Computed values

Calculations on Si2CGe in P3m1 with GFN1-xTB (tight binding) (remark: without LO-TO splitting) yield a maximum zone-center phonon frequency (no LO-TO splitting) of 650 cm⁻¹. With optB88-vdW, we obtain for Mo3Ru3P2 in Pm a density of states N(E) averaged over approximately EF ± 0.2 eV of 0.721 states/eV per atom.